## cubic Au$_3$Cd (Pm$\bar{3}$m), O$_{\mathrm{i}}$ (q = 0), 32-atom cell
rev-vdW-DF2 results
density of electronic states g(E) within roughly 0.4 eV on either side of the Fermi level: 0.304 states/eV per atom